Computed values

Formula; Symmetry; System; Method; Remark; Result; observed
Cu₃Au₃Nb₂Se₈; #160; -; HSE06; -; V/N 26 Å³/atom; -
B₃AsSe₂; #160; -; r2SCAN+rVV10; -; net magnetization 0.0 Bohr magnetons per atom; -
rock-salt PbS; -; -; r2SCAN+rVV10, averaged at 300 K; -; avg. mh* 0.16 m_e; hole mass = 0.1 m_e
Zr₂Os₃Sb₂; #160; -; r2SCAN; -; formation enthalpy -0.4 eV atom⁻¹; -
K₃Sr₂P; #166; spin-orbit: if heavy; anisotropic Eliashberg theory in r2SCAN; -; r2SCAN superconducting critical temperature from the anisotropic Eliashberg equations with any spin–orbit coupling (SOC) correction applied 0.0 K; -
Ta₂NbRe₂; #139; -; r2SCAN; -; "ρ 16.61 g/cm3; ΔE vs. competing phases 19 meV atom⁻¹; atomisation energy per atom 7.80 eV atom⁻¹; electronic DOS g(EF) 0.26 per eV per atom"; -
Mn₅Pt₇; #47; -; r2SCAN; -; incompressibility 187 GPa; -
Zr₂Sn; #140; -; r2SCAN; -; "shear modulus G 69 GPa; modulus of elasticity 171 GPa"; -
TiFe₄Co₂Al₂Si₃; #164; (101̄4) surface plane, no spin; r2SCAN; -; surface energy σ 2.5 J/m2; -
Na2MgMnF6; P21/c; -; HSE06, on the structure from r2SCAN+U, of the electrons alone, at long wavelengths; -; "RI 1.406; birefringence Δn 0.002"; -
Sr₂VMoO₆; #225; (110) surface plane; r2SCAN; -; surface energy σ 1.5 J/m2; -
Ca₄ZrN₃; #166; -; r2SCAN; -; formation enthalpy -1.2 eV atom⁻¹; -
Cs3LiZnGaSb3; P-6; -; HSE06+D3; -; "theoretical min. direct gap 1.45 eV; ρ 4.79 g/cm3; ΔE vs. competing phases 44 meV atom⁻¹"; -
ZrV₃O₈; #7; -; r2SCAN+U; -; "shear modulus G 97 GPa; modulus of elasticity 251 GPa"; -
GdScS₃; #62; -; r2SCAN; the magnetic order is undecided; net magnetization 0.0 Bohr magnetons per atom; -
Co₃Mn₃Ge₂Te₄; #187; double counting: fixed, bands: r2scan, kelvin: 600, wavelength: 5000; r2SCAN+DMFT at 600 K with no U on the anions and a fixed double counting; -; "band gap in the paramagnetic state (DMFT optics) 0.0 eV; DMFT reflectance at 5000 nm 75 %; DMFT absorption coefficient at 5000 nm 19.2 per μm; ratio of DMFT to DFT optical spectral weight up to 0.5 eV 66 %; DMFT solar absorptance of a flat surface 53 %; DMFT-calculated visible light transmission (VLT) through a 10 nm metal layer 35 %"; -